DFT results

| compound | space group | system | method | remark | result |
|---|---|---|---|---|---|
| B-O bond-breaking step in the etching of borosilicate glass by aqueous F⁻ (cluster model B(OH)2-OSi(OH)3) | - | 3 further explicit waters, etchant at 1 mol/L, associative path | LC-ωPBE-D3(BJ)/SMD//B3LYP-D4 | this method missed its lab check; the change with temperature is unreliable | log10(k_Eyring/s⁻¹) per bond at 80 °C with 1 mol/L etchant 0.1 |
| CCC adsorbed on the Si-terminated C54 TiSi2(111) surface | - | - | r²SCAN+rVV10//rev-vdW-DF2 | the same calculation in rev-vdW-DF2 missed its lab check; the surface itself rearranges | ΔE_form (ref. CH4(g) and H2(g)) 5.71 eV |
| amorphous In-Ga-Zn oxide (In:Ga:Zn = 4:1:1) | - | In atom (neighbours O at 2.03, 2.06, 2.06 and 2.11 Å; nearest metal Zn at 3.15 Å; 2.37 Å from the defect) at an O vacancy (charge +2; the missing O was bonded to 3 In and 1 Ga; nearest metals In at 2.2 Å, In at 2.4 Å, Ga at 2.6 Å, In at 2.8 Å and In at 3.8 Å) | HSE06 ΔSCF on r²SCAN geometries | not checked against measurements; a learned potential made the glass; without the cell's charged background, about 0.2 eV higher per unit of positive charge | XPS chemical shift ΔE_b of the In 3d level relative to its mean in the defect-free film 0.92 eV |
| gaseous La(iPr-fmd)2 | - | name: bis(N,N'-diisopropylformamidinato)lanthanum | binary-encounter-Bethe (BEB) theory on Hartree-Fock orbitals with an ωB97M-V threshold | not checked against measurements; Hartree-Fock's electronic state may differ from DFT's | total electron ionization cross section at 50 eV 46.2 Å²; total electron ionization cross section at 70 eV 48.8 Å²; total electron ionization cross section at 100 eV 47.4 Å²; total electron ionization cross section at 200 eV 37.6 Å²; total electron ionization cross section at 500 eV 22.0 Å²; total electron ionization cross section at 1000 eV 13.3 Å² |
| InGaZnO4 (IGZO) | P2/m, monoclinic | Sn-vacancy pair (Sn_Ga–v_O), with its cations ordered, in its lowest form at each charge | r²SCAN | the pair may not be bound; its two charges lie on unlike sites or axes; not checked against measurements | ε(3+/+) − E_v 0.10 eV; pressure coefficient of the energy separation from the VBM up to the (+3/+1) level -51 meV/GPa; pressure dependence of the (+3/+1) level depth below E_C, d(E_C − E_T)/dP 71 meV/GPa |
| a-InGaZnO (In:Ga:Zn = 3:1:1) | - | In atom (bonded to 6 O; to 5 O without the defect; 3.04 Å from the defect) at interstitial H (charge -1; as H on metal; nearest metals In at 1.8 Å, Ga at 1.9 Å, In at 2.8 Å, In at 3.0 Å and In at 3.2 Å) | r²SCAN | not checked against measurements; a learned potential made the glass; usually not the lowest form at this charge; without the cell's charged background, about 0.2 eV higher per unit of positive charge; with the core hole its sign may differ | In 1s binding energy shift in the initial-state approximation, relative to the In mean in the pristine film -0.29 eV; initial-state ΔBE(In 1s) vs. the same atom without the defect 0.04 eV |
| near-interfacial V_O in an amorphous Al2O3/InGaZn4O7 bilayer, both layers amorphous | - | 0.1 Å into the amorphous Al2O3 from interface 1, at a site bonded to 2 Al + 2 Zn | TASK | one site in one model; a nearby site is lower; a lower state of another sort isn't counted; not converged with the cell's size; a lower structure may be missing; the same calculation in HSE06 missed its lab check | defect effective U parameter centered on charge state +1 -1.18 eV |
| cristobalite-like germanium diselenide | I-42d, tetragonal | substitutional Sb impurity at the Se site (Sb_Se) | r²SCAN+rVV10 with HSE06 band edges | this method missed its lab check on levels | zero-phonon line (ZPL) for hole capture at q = -1 1.59 eV; d_FC (hole capture, initial charge state -1) 0.28 eV; average phonon energy ⟨ħω⟩ for hole trapping at a defect of charge -1 22 meV; lower-bound Huang-Rhys factor for capture of a hole by the defect with charge -1 12.8; classical barrier for nonradiative hole capture in charge state -1 1.56 eV; emission linewidth at 300 K for hole capture by the -1 charge state 0.29 eV |
| amorphous indium gallium oxide with an atomic In:Ga ratio of 1:1 | - | In atom (bonded to 6 O; 3.23 Å from the defect) at interstitial H (charge -1; as a hydroxyl; nearest metals Ga at 2.4 Å, Ga at 2.5 Å, Ga at 2.5 Å, Ga at 2.8 Å and In at 2.9 Å) | HSE06 on r²SCAN geometries | such values missed their lab check, which had only other elements; a learned potential made the glass; it may ionize in a larger cell; metals trap two of the electrons, and in HSE06 such forms are almost never as stable as charge +1; includes a lasting rearrangement of the glass | ¹¹⁵In C_Q 273 MHz |
| TiRuP (titanium ruthenium phosphide) | P-62m, hexagonal | r2SCAN structure | LAK + Boltzmann transport with a constant mean free path | the same calculation in r2SCAN missed its lab check; a component's sign depends on the scattering that is assumed; so anisotropic that a polycrystal's value can lie far from the mean | weak-field ordinary Hall coefficient at 295 K with the magnetic field along the a axis 0.415 ×10⁻¹⁰ m³/C; low-field ordinary R_H (295 K, H ∥ c) 10.7 ×10⁻¹⁰ m³/C; orientationally averaged weak-field ordinary Hall coefficient at 295 K 3.83 ×10⁻¹⁰ m³/C |
| β-Ga2O3 (C2/m) with W on 2.5% of the Ga sites (9.5×10²⁰ cm⁻³) | - | periodic array of neutral dopants, site beside 6 O, at the undoped r2SCAN lattice, no spin-orbit coupling | TASK on r²SCAN geometries | not checked against measurements | W character at the bottom of the conduction band 2.3 %; conduction-band-edge spin splitting ΔE_c (minority − majority) 0.022 eV |
| SiHCl3* on W(110) | - | - | RPBE//rev-vdW-DF2 | the same calculation in rev-vdW-DF2 missed its lab check; some starts fell apart, so it may be short-lived | adsorption energy (negative values indicate binding) 0.60 eV; reaction energy to form it from the gases HCl, SiH4 and H2 -1.54 eV |
| Mo(CH2CHCH2)Cp(CO)2 adsorbed on Mo(110) precovered with 1.7 (Cp) per nm² | - | 1.75 nm² cell | r²SCAN+rVV10//rev-vdW-DF2 | the same calculation in rev-vdW-DF2 missed its lab check on clean surfaces; an adsorbed state may be short-lived | adsorption energy (negative values indicate binding) -5.69 eV |
| clean Ru(0001) | - | reaction Ru(dmbd)(CO)3 → C9H9O3Ru* + H* (by C-H scission; Ru(dmbd)(CO)3 = tricarbonyl(2,3-dimethylbutadiene)ruthenium) at a full inhibitor layer of trimethoxy(propyl)silane (bound by Si(nPr)(OMe)3 → SiC6H15O3* + ½ H2; 1.9 per nm²), 1.57 nm² cell, gas at 10 Pa | transition-state theory on rev-vdW-DF2//r²SCAN+rVV10 | not checked against measurements; an unconfirmed saddle; the inhibitors move aside, over an unknown barrier; with estimated vibrations | Arrhenius activation energy for reaction from the adsorbed state (250 °C) 1.47 eV; common logarithm of the forward reaction rate coefficient (per second, from the adsorbed state) at 250 °C -2.5; log k_b (base 10, backward reaction, s⁻¹) at 250 °C 6.9; decadic logarithm of the reaction probability per incident molecule at 250 °C -18.0 |
| atomic oxygen adsorbate on unpassivated NiAl(110) | - | coverage 1.08 per nm² | r²SCAN+rVV10 | - | net Bader charge of the adsorbate -1.57 e; adsorbate-induced work-function shift, Δφ 0.06 eV; magnitude of the net Hirshfeld spin moment on the adsorbate 0.00 μ_B |
| NiSi (nickel monosilicide) | Pnma, orthorhombic | randomly distributed substitutional Si on Ni sites, 12.0 per 100 lattice sites, or 24% of the Ni sites, atoms at rest, averaged over directions | PBEsol + Kubo-Greenwood | not checked against measurements; many defects may have changed form on relaxing; a cell changed shape, which a film might not allow | ρ_0 82.3 μΩ·cm; specific residual resistivity of the defects ρ_0/c 6.9 μΩ cm per % of sites |